GGA-PBE predicts that the (110) cubic CdAuSb surface in F-43m, no. 216 (9.4 Å slab) has a density of states within about 0.2 eV of the Fermi level of 0.325 states/eV per atom.

GGA-PBE predicts that a thin (010)-oriented layer of Al3Ag (~12 Å slab cut parallel to {110} of the cubic parent structure, with Ni occupying the outermost Ag sites) (remark: doubtful) has a density of states within about 0.2 eV of the Fermi level of 0.464 states/eV per atom.

GGA-PBEsol predicts that the (110) cubic Pd surface in Fm-3m, no. 225 (6.8 Å slab) has a density of states within about 0.2 eV of the Fermi level of 2.252 states/eV per atom.

r²SCAN predicts that the (11-20) hexagonal AlSrSi surface in P-6m2, no. 187 (6.4 Å slab) (remark: doubtful) has a density of states within about 0.2 eV of the Fermi level of 0.361 states/eV per atom.

GGA-PBE gives orthorhombic NiPtSi2 in Pmn21, no. 31 a density of states within about 0.2 eV of the Fermi level of 0.279 states/eV per atom.

GGA-PBE gives MgHg2 in C2/m a density of states within about 0.2 eV of the Fermi level of 0.296 states/eV per atom.

r²SCAN gives the (001) MnP-type NiSi surface in Pnma, no. 62 (13.8 Å slab) a density of states within about 0.2 eV of the Fermi level of 0.384 states/eV per atom.

revPBE predicts that the (11-20) hexagonal Hg2La surface in P6/mmm, no. 191 (7.5 Å slab) has a density of states within about 0.2 eV of the Fermi level of 0.920 states/eV per atom.

LDA gives trigonal SnP in P-3m1, no. 164 a density of states within about 0.2 eV of the Fermi level of 0.181 states/eV per atom and a mean Fermi velocity of 4.663 10⁵ m/s.

LDA predicts that the (0001) surface of Pt2Sn3 in P63/mmc (6.5 Å film) (remark: doubtful) has a density of states within about 0.2 eV of the Fermi level of 0.454 states/eV per atom.

GGA-PBEsol gives a thin (001)-oriented layer of AuO2 (thickness ≈ 7 Å, Cu substituted for the outermost Au) a density of states within about 0.2 eV of the Fermi level of 1.764 states/eV per atom.

Experimentally, FeNi3 (phase not stated) has an ordered moment of 2.91 μB (for Fe). LDA predicts that tetragonal FeNi3 in I4/mmm, no. 139 has a density of states within about 0.2 eV of the Fermi level of 1.038 states/eV per atom, a mean Fermi velocity of 2.342 10⁵ m/s, a spin polarisation near the Fermi level of -63.73 % and a largest spin moment on one atom of 2.637 μB.

WC gives Heusler Ru2TiSn in Fm-3m (remark: doubtful) a density of states within about 0.2 eV of the Fermi level of 0.159 states/eV per atom.

optB86b-vdW gives the (100) tetragonal AgThPO surface in P4/nmm, no. 129 (9.9 Å slab) a density of states within about 0.2 eV of the Fermi level of 0.115 states/eV per atom.

GGA-PBEsol predicts that the (100) orthorhombic PdCo surface in Pmmn, no. 59 (7.9 Å slab) has a density of states within about 0.2 eV of the Fermi level of 1.097 states/eV per atom, a spin polarisation near the Fermi level of -73.97 % and a largest spin moment on one atom of 2.045 μB.

GGA-PBE gives the (001) orthorhombic Pt2Mo surface in Immm, no. 71 (4.2 Å slab) a density of states within about 0.2 eV of the Fermi level of 1.975 states/eV per atom.

LDA gives the (11-20) rhombohedral PbGe surface in R-3m, no. 166 (3.4 Å slab) (remark: doubtful) a density of states within about 0.2 eV of the Fermi level of 0.608 states/eV per atom.